{"formula": "GaHf₅S₈", "sg": "C2/m, no. 12", "xc": "DFT-r2SCAN", "(ρλ)_max (worst transport axis) [×10⁻¹⁶ Ω m²]": 80.2}